Compound & Case & Method & Remark & Result \\
\hline
hydroxylated m-HfO$_2$($\bar{1}$11) termination (per nm²: 2.3 terminal OH, 2.3 μ-OH, 2.3 H$_2$O) & Ti atom (in C9H21O3Ti; bonded to 3 O, and to 3 O of the surface) of the adsorbed product of the step O-H* + Ti(OiPr)4 → O-Ti(OiPr)3* + iPrOH, coverage = 0.76/nm2 & HSE06 ΔSCF on r2SCAN+rVV10 geometries & not checked against measurements; the product may have lower forms; less sure for a transition metal in a compound & core-level Ti 2p3/2 binding-energy shift (relative to Ti bonded to 4 O in gaseous Ti(OiPr)4) 0.09 eV \\
bare Mo(110) & surface Mo atom (bonded to H and 10 Mo; level with the adsorbate-free surface's top heavy atom; one of 2 alike) beside reacted SiH2(NEt2)2 (split into C8H21N2Si (on Mo) and H (on Mo)), coverage 0.65 per nm² & r2SCAN+rVV10 & other products may be lower & d_Mo-H 1.88 Å; shortest Mo–Mo bond 2.64 Å; largest bond length d(Mo–Mo) 3.17 Å \\
non-crystalline Ga-Zn oxide of metal composition Ga:Zn = 1:1 & O atom (bonded to 2 Ga and 1 Zn at 1.84 to 1.93 Å), defect-free, melt-quenched sample 7 & DFT (r2SCAN) & such values missed their lab check; a learned potential made the glass & C_Q (e²qQ/h) of ¹⁷O 4.48 MHz; asymmetry η$_Q$ of the quadrupole coupling tensor 0.11 \\
hydroxylated m-ZrO$_2$(001) surface at a bridging OH coverage of 7.5 nm⁻² & band of the bend of OH bonded to two Zr (mixed with the antisymmetric Zr-O stretch of OH bonded to two Zr; the 3rd highest in wavenumber of 4 such; 4 modes per cell), 1.1 nm² supercell & r2SCAN+rVV10 & such values missed their lab check in r2SCAN+rVV10; less sure, as it couples to atoms that were held & min. harmonic freq. in the band 571 cm⁻¹; maximum harmonic wavenumber among the band's modes 597 cm⁻¹ \\